DFT results

Task: estimate the PBE result for Ti2LiO4 (I41/amd, No. 141).
Answer: near-Fermi-level density of states (DOS, window half-width ≈ 0.4 eV) 0.359 states/eV per atom

Task: estimate the MACE-MPA-0 (machine-learned potential) result for ordered Zn0.5Cd0.5S0.75Se0.25 (Amm2, No. 38).
Answer: E_f -0.70 eV per atom